DFT results

formula; system; theory; remark; initial-state Ga 1s binding energy relative to the average for gallium in the defect-free film [eV]; defect-induced initial-state shift in the Ga 1s binding energy of the same atom [eV]
amorphous InGaZnO4 of low density (5.24 g/cm³); "Ga atom (bonded to 4 O; 3.69 Å from the defect) at an O vacancy (charge 0; the missing O was bonded to 1 In and 2 Zn; nearest metals In at 1.7 Å, Zn at 1.7 Å, Zn at 2.9 Å, Ga at 3.1 Å and Ga at 3.3 Å)"; DFT-r2SCAN; "not checked against measurements; a learned potential made the glass; with the core hole its sign may differ"; 0.58; 0.16